Calculated properties

1. the gas-phase reaction SiCl4(thf) → SiCl4 + THF, thf: tetrahydrofuran: CCSD(T)//PBE0-D3(BJ) (remark: not checked against measurements; a ligand is only loosely held) bond-breaking enthalpy at 298 K 14.7 kJ mol⁻¹
2. gas-phase reaction ZnMe(OiPr) → ZnMe + OiPr: CCSD(T)//PBE0-D3(BJ) (remark: not checked against measurements) bond-breaking enthalpy at 298 K 393.5 kJ mol⁻¹